Formula, Symmetry, System, Functional, Remark, Result
triclinic ordered AlAs₀.₅Sb₀.₅, P1, "selenium on the arsenic site (site 3 of 3), site fraction 1/6", B3LYP, doubtful, total magnetic moment per cell 0.000 Bohr magnetons; maximum local spin moment 0.026 Bohr magnetons
monoclinic ordered Sc₀.₆In₀.₄N, C2/m, "(100) face, thickness t = 13.8 Å", GGA-PBEsol, -, surface energy γ 2.5 J/m2